When Ca2Pd3Zn (R-3m) is calculated with DFT-r2SCAN, the bare Drude plasma energy is 4.36 eV, the lowest bare plasma energy over all polarisations is 3.96 eV, the lowest-energy plasmon is 9.10 eV, the plasmonic quality factor −ε1/ε2 at 633 nm is 0.56, the solar absorptance αs (opaque) is 37 % and the luminous transmittance T_lum for a 10 nm thin film is 33 %.

When NiS4Ta2 (P-3m1) is calculated with r²SCAN+rVV10, the ρ × λ (worst axis) is 561 ×10⁻¹⁶ Ω m².

We ran DFT-r2SCAN on AgCu3Ga4Y2 (P-4m2) and found that its imaginary part of the interband dielectric function at 0.5 eV is 47, its imaginary part of the interband dielectric function at 0.75 eV is 36, its imaginary part of the interband dielectric function at 1 eV is 28, its imaginary part of the interband dielectric function at 1.25 eV is 20, its imaginary part of the interband dielectric function at 1.5 eV is 18 and its imaginary part of the interband dielectric function at 2 eV is 9.7.

When Al3O20P6Rb (C2221) is calculated with DFT-r2SCAN, the single-crystal elastic constant C11 is 130 GPa, the single-crystal elastic constant C12 is 18.8 GPa, the single-crystal elastic constant C13 is 31.6 GPa, the single-crystal elastic constant C22 is 124 GPa, the single-crystal elastic constant C23 is 21.9 GPa and the single-crystal elastic constant C33 is 166 GPa.

When PtRhZn6 (Fmmm) is calculated with DFT-r2SCAN, the volume-normalised absorption cross-section of a small spherical particle in water over 400–700 nm is 17 μm²/μm³ and the volume-normalised absorption cross-section of a small spherical particle in water over 700–1350 nm is 3.7 μm²/μm³.

When AuCuIn2 (Amm2) is calculated with DFT-r2SCAN, the bandwidth of hyperbolic dispersion is 0.00 eV and the avg. Im ε_inter for λ from 800 to 2500 nm is 50.

When Ga2InSn (Pmmn) is calculated with DFT-r2SCAN, the imaginary part of the interband dielectric function at 3 eV is 6.0 and the imaginary part of the interband dielectric function at 5 eV is 2.3.

When Zr5Ni4Al (P4/m) is calculated with DFT-r2SCAN, the imaginary part of the interband dielectric function at 3 eV is 18 and the imaginary part of the interband dielectric function at 5 eV is 7.9.

We ran DFT-r2SCAN on La2Ni9Si (Cmmm) and found that its principal EFG component Vzz at the La site is 7.32 ×10²¹ V/m², its η of the EFG at La is 0.44, its La NQCC (absolute value) is 36.4 MHz, its max. NQR freq. (La) is 7.65 MHz, its principal EFG component Vzz at the Si site is 1.66 ×10²¹ V/m² and its η of the EFG at Si is 0.20.

We ran DFT-r2SCAN on La2Ni9Ga (Cmmm) and found that its Ga NQCC (absolute value) is 30.3 MHz and its max. NQR freq. (Ga) is 16.5 MHz.

In the lab, BaCl2 (monoclinic) shows a refractive index of 1.736 (at 589 nm). In the lab, BaCl2 (α, Pnma) shows a refractive index of 1.73 (at 589 nm). When BaCl2 (P-62m) is calculated with r²SCAN+rVV10 shifted to the HSE06 gap, the n⊥c (λ = 589 nm) is 1.81 and the nc(589 nm) is 1.79.

We ran r²SCAN+rVV10 on C6H10Cl2CuN14 (P21/c) and found that its mean Bader charge on copper atoms is 1.09 e, its mean Bader charge on carbon atoms is 0.59 e, its mean Bader charge on nitrogen atoms is -0.33 e, its mean Bader charge on hydrogen atoms is 0.12 e and its mean Bader charge on chlorine atoms is -0.64 e.

We ran r²SCAN shifted to the HSE06 gap on copper metavanadate (P-1) and found that its refractive index n at 23° from [100] (λ = 589 nm) is 2.11, its principal refractive index at 589 nm (axis inclined 22° to c) is 2.26 and its refractive index n at 9° from [010] (λ = 589 nm) is 2.39.

When La3NSe2 (C2/c) is calculated with r²SCAN+rVV10, the reflectance dip wavelength is 620 nm and the reflectance at the local minimum of the reflection spectrum is 10 %.

We ran DFT-r2SCAN on strontium peroxide (P42/mnm) and found that its me* is 0.86 m₀.

When Fe2Ga3Ti3 (P-62m) is calculated with DFT-r2SCAN, the μ0M is 0.17 T and the spin polarization at EF is -9 %.